DFT results

Within DFT-HSE06, ZrNbCN (No. 11) is found to have an E_form of -1.21 eV/atom.

Within vdW-DF2, Ba2SrAs2 (No. 164) is found to have a conduction-band effective mass of 0.16 m_e.

chalcopyrite CdSiP2 (ε = +1.5% along [100], all other strain components zero) was studied in DFT-HSE06, where its calculated min. direct gap equals 2.008 eV, its energy difference ΔE with respect to the unstrained lattice equals 1.898 meV per atom and its uniaxial tensile stress (negative in compression) equals 1.896 GPa. Experimentally, unstrained CdSiP2 (chalcopyrite, I-42d) has a smallest direct gap of 2.75 eV (300 K, electroreflectance).

NbTiGe (No. 189) was studied in MACE-MPA-0 (machine-learned potential), where its E_form equals -0.59 eV/atom.

Within DFT-PBEsol, ordered InSb0.5P0.5 (No. 8) is found to have a Hill-averaged shear modulus GH of 24.07 GPa, an isotropic Young's modulus in the Voigt–Reuss–Hill (VRH) scheme of 62.50 GPa, a maximum phonon frequency at Γ (simulation cell) of 296.8 cm⁻¹, a mixing energy relative to InSb and InP in the P63mc structure of 48.81 meV per atom, a polycrystalline Poisson's ratio ν (Hill average) of 0.298 and a Vickers hardness HV from an empirical formula of 3.635 GPa.

Within DFT-r2SCAN, ordered PbS0.25Se0.5Te0.25 (No. 10) (+0.8% (001) biaxial strain) is found to have an energy difference ΔE with respect to the unstrained lattice of 0.834 meV per atom and a half-trace of the in-plane stress tensor (compression negative) of 0.556 GPa.

ScCuNiSn (F-43m) was studied in MS2, where its E_form equals -0.50 eV/atom.

NaRb2TlBr6 (No. 148) was studied in DFT-r2SCAN, where its E_form equals -1.53 eV/atom.